Computed values

Q: What does DD-r2SCANH give for Al$_{4}$SiC$_{4}$ (Pmmn, orthorhombic)?
A: The offset of the lowest direct gap above the band gap computed with DD-r²SCANH is 0.08 eV.

Task: estimate the DD-r2SCANH with spin-orbit coupling result for OsSi4P4 (P1).
Answer: offset of the lowest direct gap above the band gap computed with DD-r²SCANH 0.55 eV